Simulation summary

Crystal, System, Functional, Remark, Conduction band minimum below the vacuum level [eV]
InGaSe2, "sheet, +1.2% biaxial strain in its plane", PBEsol, doubtful, 4.58
Bi2Se3 (bismuth(III) selenide), sheet, r2SCAN, -, 5.02
BSb (boron antimonide), sheet, RPBE, -, 4.10
MgO (magnesium oxide), sheet, HSE06, -, 1.73
Bi2InSbTe6, sheet, r2SCAN, doubtful, 4.91
CuTe2Cl, sheet, PBE+D3(BJ), -, 4.10
BiTeCl (bismuth tellurochloride), "sheet, +0.8% uniaxial strain along a shortest lattice vector", PBEsol, doubtful, 4.14
AlPN2, "sheet, -0.8% biaxial strain in its plane", r2SCAN, -, 4.14
CrCl3, sheet, r2SCAN, -, 4.93
CuBr, sheet, vdW-DF, -, 3.62
WTe2 (tungsten ditelluride), "sheet, +0.8% uniaxial strain in its plane, at right angles to a shortest lattice vector", RPBE, -, 3.38
CdI2 (cadmium iodide), "sheet, +1.5% biaxial strain in its plane", PBEsol+D3, -, 3.62
MoW3Se6Te2, sheet, HSE06@PBE, doubtful, 3.07
HgI2 (mercuric iodide), sheet, PBE, -, 4.43
InTe (indium monotelluride), sheet, HSE06@PBE, -, 3.83
CuI (copper iodide), "sheet, -1.5% uniaxial strain in its plane, at right angles to a shortest lattice vector", PBE, -, 2.70
In4TeSeS2, sheet, PBE, doubtful, 4.37
Zr3SSe3Te2, sheet, r2SCAN+rVV10, -, 4.94
Mo2S3Se, "sheet, +1% biaxial strain in its plane", revPBE, doubtful, 3.81
MoSe2, sheet, SCAN, -, 3.96
GeS2, sheet, r2SCAN, -, 4.04
CdO, "sheet, on the lattice of SnO", HSE06, -, 4.80
Pb2NBr, sheet, PBE, -, 4.70
SnSe2, sheet, WC, -, 5.30
InSe, sheet, PW91, -, 4.31
W2MoS3Se3, "sheet, +3% biaxial strain in its plane", PBE0@PBE, doubtful, 3.55
GeSnSe4, "sheet, on the lattice of ZrSnSe4", WC, -, 5.79
BiAsSe2Te, sheet, revPBE+D3(BJ), doubtful, 4.54
HfZr2Se6, sheet, HSE06, -, 4.88
HfSSe, "sheet, +1% biaxial strain in its plane", r2SCAN, -, 4.95
GeBiInTe4, sheet, PBEsol, doubtful, 4.19
ordered GeSe0.5Te0.5, sheet, LDA, -, 3.92